HgCd2S3 in Cc, v(Cd) center, under growth conditions most conducive to the defect, on the 4a site at (0.5, 0.08, 0.5); r²SCAN+rVV10 with HSE06 band edges (remark: further charges may be stable); formation energy with the Fermi level at midgap 1.90 eV
Sr2GaSiP in P2_1/m, La(Sr) center, site 2e, (x, y, z) = (0.23, 0.25, 0.96), μ limit with the lowest defect E_form; r²SCAN+rVV10 with HSE06 band edges (remark: further charges may be stable); formation energy with the Fermi level at midgap 0.50 eV
Ca2AgFeO3Se in P4/nmm, neutral Se vacancy, Se-rich; DFT-r2SCAN (remark: Another defect let the crystal relax to a form that is 8 meV per atom lower, so the crystal is unstable at 0 K, and these numbers are for the undistorted form); formation energy E_f 2.10 eV
Hg2ZnO3 (100) surface in Cmc2_1, terminated by Hg over O; DFT-r2SCAN; mean in-plane tensile surface stress -1.2 N/m
Ag6SiO4(SeO4) in I4_1/amd, Sr(Ag) center, position 8e, fractional coordinates 0, 0.25, 0.11, with the crystal's decomposition phases as atomic reservoirs; r²SCAN with HSE06 band edges; formation energy with the Fermi level at midgap 1.70 eV
Ca2PdO4 in Pbam, Cl(O) center, on the 4g position, fractional coordinates 0.21, 0.05, 0; DFT-HSE06; E(0/1+) - E_VBM 1.33 eV; E_CBM - E(0/1+) 1.11 eV
Fe2BP3O12 in P6_3/m; r²SCAN+U; B–O nearest-neighbor distance 1.36 angstrom; P–O nearest-neighbor distance 1.51 angstrom; Fe–O nearest-neighbor distance 1.93 angstrom
HfSiTe (001) surface in P4/nmm, terminated by Te over Hf; r²SCAN+rVV10; outward relaxation of surface Te atoms relative to the slab center 0.00 angstrom
petedunnite (CaZnSi2O6), v(Ca) center; r²SCAN with HSE06 band edges (remark: further charges may be stable); number of unpaired electrons (q = -1) 1; number of unpaired electrons (q = -2) 0.00
Ti3O3N2 in Cmcm, (010) surface, ending in 2 O over 2 Ti; DFT-r2SCAN; mean in-plane tensile surface stress -0.1 N/m
ZnGa2O4 in Imma, Si(Ga) center, crystallographic site 4e, x/a = 0, y/b = 0.25, z/c = 0.63; r²SCAN with HSE06 band edges; E(0/1+) - E_VBM 3.34 eV; E_CBM - E(0/1+) 0.03 eV
zinc-blende InP, (v(P) + C(P)) complex; DFT-HSE06 (remark: shallow levels aren't counted); highest stable charge state q_max 2 e; most negative thermodynamically stable charge state 0 e
LiAlGe in F-43m, Li on Al's site, in the growth that favours it most; r²SCAN with HSE06 band edges; formation energy with the Fermi level at midgap 0.58 eV
LiTaF6 in R-3, (10-14) surface, ending in half a plane of F over half a plane of F and LiTaF2; DFT-r2SCAN; outward relaxation of surface F atoms relative to the slab center 0.11 angstrom
zinc-blende Si0.5Ge0.5, (P(Ge) + Ga(Si)) complex, ordered alloy structure; DFT-HSE06 (remark: shallow levels aren't counted); stable charge state for all Fermi levels in the gap 0 e
CaCrP2O7 in P-1, (100) surface, ending in O over O; r²SCAN+U; surface energy per unit area 0.61 J/m²
(NbxMo1−x)2O5 (x = 0.625) in C2/c, configurationally random alloy; DFT-r2SCAN; V/N 11.9 Å³ per atom
C12H8Cl2CoN4S2 (110) surface in P-1, terminated by half a layer of H over H; r²SCAN+rVV10; surface energy per unit area 0.13 J/m²
Ag2Ta4O11 in R-3c, F(O) center, 36f (0.03, 0.28, 0.53), at equilibrium with the competing phases the host would decompose into; r²SCAN with HSE06 band edges (remark: further charges may be stable); formation energy with the Fermi level at midgap 0.54 eV
double perovskite Sr2CuTeO6, neutral v(Te) center, Te-rich regime; DFT-r2SCAN; unrelaxed defect formation energy 11.91 eV; change in net magnetisation 2 Bohr magnetons
BiSbTe3 in P2/m, Ta(Bi) center; DFT-HSE06 (remark: further charges may be stable); E(1+/2+) - E_VBM 0.40 eV; E_CBM - E(1+/2+) 0.24 eV; E(0/1+) - E_VBM 0.55 eV; E_CBM - E(0/1+) 0.09 eV
SrCu3O4 (111) surface in Cmmm, terminated by O over Cu, O and SrCu; DFT-r2SCAN; surface energy per unit area 0.80 J/m²
ZrNi2Si2 in I4/mmm, neutral Si vacancy, Si-rich; DFT-r2SCAN; unrelaxed defect formation energy 3.27 eV; change in net magnetisation 0.0 Bohr magnetons
SrZnF4 in I41/a, S on F's site; DFT-HSE06 (remark: further charges may be stable); E(1+/3+) - E_VBM 2.91 eV; E_CBM - E(1+/3+) 4.69 eV; E(0/1+) - E_VBM 3.43 eV; E_CBM - E(0/1+) 4.17 eV; E(1-/0) - E_VBM 3.76 eV; E_CBM - E(1-/0) 3.84 eV